First-principles data

Compound & Case & Functional & Remark & Quadrupole coupling C_Q of ¹⁷O [MHz] \\
\hline
a-InGaZnO$_{4}$ model prepared by cooling at 3 K/ps & O atom (bonded to 1 Ga and 2 Zn at 1.83 to 1.98 Å), quenched structure 8, no defects & r2SCAN with semicore states & such values missed their lab check; a learned potential made the glass & 5.70 \\